{"formula": "WF6 adsorbed on hydroxylated MgO(111) having 13.1 bridging OH/nm²", "case": "not dissociated, surface concentration 1.09E14 cm-2", "xc": "HSE06-D3//r2SCAN+rVV10", "remark": "not checked against measurements; at best metastable, as a reacted form is lower in r2SCAN+rVV10; a bond of the surface opens", "adsorption energy (negative if bound) [eV]": -2.00}
{"formula": "O2(ads) on RuAl(110) with Al/Ru termination", "xc": "r2SCAN+rVV10//rev-vdW-DF2", "remark": "the same calculation in rev-vdW-DF2 missed its lab check; some starts fell apart, so it may be short-lived; the slab's lower magnetic state isn't used", "adsorption energy (negative if bound) [eV]": -2.18, "formation energy (against H2O(g) and H2(g)) [eV]": 2.79}
{"formula": "adsorbed HCHO on Rh(111) bearing 1.3 preadsorbed 1,1,1,5,5,5-hexafluoroacetylacetonate (hfac) groups per nm²", "case": "1.57 nm² cell, hfac: hexafluoroacetylacetonate", "xc": "RPBE//rev-vdW-DF2", "remark": "the same calculation in rev-vdW-DF2 missed its lab check on clean surfaces", "adsorption energy (negative if bound) [eV]": -0.33}
{"formula": "acetylacetone (enol) adsorbed on bare amorphous Al2O3", "case": "not dissociated, surface concentration 0.90E14 cm-2", "xc": "HSE06-D3//r2SCAN+rVV10", "remark": "not checked against measurements; one small patch, and a learned potential made the glass; at best metastable, as a reacted form is lower in r2SCAN+rVV10", "adsorption energy (negative if bound) [eV]": -2.26}
{"formula": "N2O adsorbed on Mo(110) already carrying 2.9 (CH3)3CN adsorbates per square nanometre", "case": "periodic surface cell of 1.75 square nanometres", "xc": "optB88-vdW//rev-vdW-DF2", "remark": "the same calculation in rev-vdW-DF2 missed its lab check on clean surfaces; an adsorbed state may be short-lived; it may split as it lands", "adsorption energy (negative if bound) [eV]": -2.43}
{"formula": "Si2Cl6(ads) on C54-TiSi2(111) (Si-term., 8.8 Br/nm² preadsorbed)", "case": "periodic surface cell of 1.36 square nanometres", "xc": "r2SCAN+rVV10//rev-vdW-DF2", "remark": "the same calculation in rev-vdW-DF2 missed its lab check on clean surfaces; the surface itself rearranges; the layer rearranges into a lower form than its reference; the search may have missed a lower arrangement of the layer; may include a further rebuilding of the surface; the layer is metastable", "adsorption energy (negative if bound) [eV]": -0.41, "change in adsorption energy from the clean surface (positive if weaker) [eV]": 0.09}
{"formula": "SiH2I2 adsorbed on Si-terminated PtSi(011) (axes b < a < c) precovered with 5.1 F per nm²", "case": "periodic surface cell of 1.58 square nanometres", "xc": "optB88-vdW//rev-vdW-DF2", "remark": "the same calculation in rev-vdW-DF2 missed its lab check on clean surfaces; it may split as it lands", "adsorption energy (negative if bound) [eV]": -0.58}
{"formula": "MoI4/CH3-covered tetragonal MoSi2(112) (Si-terminated, 6.5 CH3/nm²)", "case": "periodic surface cell of 1.24 square nanometres", "xc": "r2SCAN+rVV10//rev-vdW-DF2", "remark": "the same calculation in rev-vdW-DF2 missed its lab check on clean surfaces; the surface itself rearranges; the layer has a lower arrangement that the search missed; may include a further rebuilding of the surface", "adsorption energy (negative if bound) [eV]": -0.53}
{"formula": "O3 adsorbed on Ir(111) precovered with 7.8 Cl per nm²", "case": "1.03 nm² cell", "xc": "rev-vdW-DF2", "remark": "this method missed its lab check on clean surfaces; an adsorbed state may be short-lived; only a state on top of the layer, and a chemisorbed one may have been missed; it may split as it lands; the search may have missed a lower arrangement of the layer", "adsorption energy (negative if bound) [eV]": -0.24}
{"formula": "W(CO)6 on α-cristobalite SiO2(101) with 4.9 Si-CH3/nm²", "case": "not dissociated, surface concentration 0.61E14 cm-2", "xc": "rev-vdW-DF2//r2SCAN+rVV10", "remark": "not checked against measurements", "adsorption energy (negative if bound) [eV]": -0.29}
{"formula": "SiH3CH3 adsorbed on Ni-terminated δ-Ni2Si(100) (axes b < a < c) precovered with 22.9 Ni per nm²", "case": "periodic surface cell of 1.05 square nanometres", "xc": "rev-vdW-DF2", "remark": "this method missed its lab check on clean surfaces; an adsorbed state may be short-lived; it may split as it lands", "adsorption energy (negative if bound) [eV]": -1.78, "change in adsorption energy from the clean surface (positive if weaker) [eV]": 0.01}
{"formula": "RuCl2(CO)3 adsorbed on Ru(0001) already carrying 7.9 NH adsorbates per square nanometre", "case": "periodic surface cell of 1.02 square nanometres", "xc": "optB88-vdW//rev-vdW-DF2", "remark": "the same calculation in rev-vdW-DF2 missed its lab check on clean surfaces; the layer rearranges into a higher form than its reference, and a lower one may exist", "adsorption energy (negative if bound) [eV]": -3.34}
{"formula": "dicobalt hexacarbonyl tert-butylacetylene adsorbed on hydroxylated β-Ga2O3(010), with 5.8 terminal OH and 5.8 bridging OH per nm²", "case": "not dissociated, surface concentration 0.73E14 cm-2", "xc": "r2SCAN+rVV10", "remark": "not checked against measurements", "adsorption energy (negative if bound) [eV]": -1.02}
{"formula": "CF2O adsorbed on Pt(111)", "xc": "r2SCAN+rVV10//rev-vdW-DF2", "remark": "the same calculation in rev-vdW-DF2 missed its lab check", "adsorption energy (negative if bound) [eV]": -0.31, "formation energy (against H2O(g), CH4(g), HF(g) and H2(g)) [eV]": 2.69}
{"formula": "NH2 adsorbed on fluorinated rutile GeO2(110), with 5.6 terminal F and 5.6 bridging F per nm²", "case": "coverage 0.93 per nm², intact", "xc": "ωB97M-V//r2SCAN+rVV10", "remark": "not checked against measurements; depends on the slab's thickness", "adsorption energy (negative if bound) [eV]": -0.29}
{"formula": "CH3 adsorbate on Al/Ni-terminated NiAl(110) with a preadsorbed iPr-dad density of 1.2 nm⁻²", "case": "1.64 nm² cell, iPr-dad: 1,4-diisopropyl-1,4-diazabutadiene", "xc": "optB88-vdW//rev-vdW-DF2", "remark": "the same calculation in rev-vdW-DF2 missed its lab check on clean surfaces", "adsorption energy (negative if bound) [eV]": -1.62}
{"formula": "adsorbed CH3 on CoAl(110) (mixed Al/Co termination, CH2CHCH2 precoverage 3.3 nm⁻²)", "case": "periodic surface cell of 0.91 square nanometres", "xc": "optB88-vdW//rev-vdW-DF2", "remark": "the same calculation in rev-vdW-DF2 missed its lab check on clean surfaces", "adsorption energy (negative if bound) [eV]": -2.20, "change in adsorption energy from the clean surface (positive if weaker) [eV]": -0.02}
{"formula": "SiH3Cl_ad on the Si termination of tetragonal WSi2(112) already bearing O adatoms at an areal density of 12.9 nm⁻²", "case": "periodic surface cell of 1.24 square nanometres", "xc": "r2SCAN+rVV10//rev-vdW-DF2", "remark": "the same calculation in rev-vdW-DF2 missed its lab check on clean surfaces; the surface itself rearranges; it may split as it lands; may include a further rebuilding of the surface", "adsorption energy (negative if bound) [eV]": -0.49}
{"formula": "adsorbed SiCl4 on NiSi(111) (mixed Ni/Si termination, CO precoverage 6.9 nm⁻²)", "case": "periodic surface cell of 1.16 square nanometres", "xc": "rev-vdW-DF2", "remark": "this method missed its lab check on clean surfaces; the surface itself rearranges", "adsorption energy (negative if bound) [eV]": -0.51, "change in adsorption energy from the clean surface (positive if weaker) [eV]": -0.10}
{"formula": "acetic acid adsorbed on AlN(0001), with three F for every four top Al atoms", "case": "not dissociated, surface concentration 1.00E14 cm-2", "xc": "ωB97M-V//r2SCAN+rVV10", "remark": "not checked against measurements; the slab has an unscreened polarization field; a bond of the surface opens", "adsorption energy (negative if bound) [eV]": -2.95}
{"formula": "SiMe3Cl adsorbed on Ge(111), with one H on each top Ge atom", "case": "not dissociated, surface concentration 0.80E14 cm-2", "xc": "ωB97M-V//r2SCAN+rVV10", "remark": "not checked against measurements", "adsorption energy (negative if bound) [eV]": -0.35}
{"formula": "RuO4 adsorbed on amine-functionalized monoclinic HfO2(001) with bridging NH2 and bridging OH at 3.8 and 3.8 per nm², respectively", "case": "not dissociated, surface concentration 0.95E14 cm-2", "xc": "rev-vdW-DF2//r2SCAN+rVV10", "remark": "not checked against measurements; the surface is metastable, as it has a lower form", "adsorption energy (negative if bound) [eV]": -0.59}
{"formula": "HNMe2 adsorbed on GaN(10-10), with one NH2 on each top Ga and one H on each top N", "case": "coverage 1.01 per nm², intact", "xc": "rev-vdW-DF2//r2SCAN+rVV10", "remark": "not checked against measurements", "adsorption energy (negative if bound) [eV]": -0.51}
{"formula": "CH3CH(CH3)NCHCH3 on the (101) face of Al/Cu-terminated θ-CuAl2", "xc": "rev-vdW-DF2", "remark": "this method missed its lab check", "adsorption energy (negative if bound) [eV]": -1.29, "formation energy (against CH4(g), NH3(g) and H2(g)) [eV]": 3.23}
{"formula": "HfF4 adsorbed on Si-terminated HfSi(210) (axes b < c < a)", "xc": "optB88-vdW//rev-vdW-DF2", "remark": "the same calculation in rev-vdW-DF2 missed its lab check", "adsorption energy (negative if bound) [eV]": -2.35, "formation energy (against Hf(s), HF(g) and H2(g)) [eV]": -9.06}
{"formula": "SiH2Cl2 on fluorinated hexagonal La2O3(0001) exposing 15.0 F per 100 Å²", "case": "not dissociated, surface concentration 0.83E14 cm-2", "xc": "r2SCAN+rVV10", "remark": "not checked against measurements; one of several forms of this termination; the surface is metastable, as it has a lower form", "adsorption energy (negative if bound) [eV]": -0.60}
{"formula": "Ta(NMe2)5 adsorbed on Si(111), with one Cl on each top Si atom", "case": "not dissociated, surface concentration 0.87E14 cm-2", "xc": "r2SCAN+rVV10", "remark": "not checked against measurements; the gap nearly closes, so it's sensitive to the cell and method", "adsorption energy (negative if bound) [eV]": -0.62}
{"formula": "CO adsorbed on fluorinated wurtzite ZnO(0001), with 5.6 bridging F per nm²", "case": "coverage 0.92 per nm², intact", "xc": "ωB97M-V//r2SCAN+rVV10", "remark": "not checked against measurements; the slab has an unscreened polarization field", "adsorption energy (negative if bound) [eV]": -0.37}